First-principles data

* Cu3Au(111) on MoN(10−10) (δ-MoN structure): r2SCAN+rVV10 work of separation 2.19 J/m², work of adhesion (at most twice the metal's surface energy) 2.19 J/m², contact angle 70 degrees, spacing 1.82 Å
* Si (001) with a V3Rh overlayer: r2SCAN with HSE06 band edges (remark: this method failed its lab check) electron barrier 0.53 eV, hole barrier 0.58 eV
* TiO2 (001) (anatase type)–Pt (001) interface: r2SCAN+rVV10 (remark: this method failed a lab check: a work of adhesion's change between two substrates) work of separation 1.43 J/m², work of adhesion (at most twice the metal's surface energy) 1.43 J/m², contact angle 115 degrees
* R-3m YOF(0001) on Fm-3m Pd(100): r2SCAN+rVV10 (remark: this method missed its lab check) electronic permittivity of the film along the normal 3.11
* 3C-SiC (110) with a Ni3Si overlayer: r2SCAN interface energy 2.32 J/m²
* CuAu(101) on Ni2Si(210) (Co2Si structure): r2SCAN+rVV10 work of separation 2.88 J/m², work of adhesion (at most twice the metal's surface energy) 2.81 J/m², spacing 1.84 Å
* SiO2 (100) [I-42d]/NiAl (110): r2SCAN+rVV10 (remark: an idealized interface; this method failed its lab check) inverse interface capacitance with frozen ions -1.0 m²/F, added equivalent oxide thickness with frozen ions -0.3 Å
* crystalline HfN gate on a-ZrO2, interfacial oxygen 4.5 nm⁻²: r2SCAN (remark: a learned potential made the glass) work function of the parted electrode 5.628 eV
* ScGe2 (010)/RuAl (100): r2SCAN+rVV10 work of separation 5.09 J/m², shortest distance across 2.36 Å, contact potential 0.55 eV
* Cl as an interstitial at the interface of TiN(111) on 4H-SiC(0001), 3.05×10¹⁴ per cm²: r2SCAN (remark: a lone dopant may differ; an idealized interface; this method failed its lab check on Si and Ge) shift of the electron barrier (doped less clean) -1.06 eV
* Co2Al9 (001)/YInO3 (10-10): r2SCAN+rVV10 (remark: this method failed a lab check: work of separation) work of separation 2.29 J/m²
* tetragonal GeO2 (110)/RuSe2 (100): r2SCAN+rVV10 with HSE06 band edges valence offset (film less substrate) -1.66 eV, conduction offset (film less substrate) 0.86 eV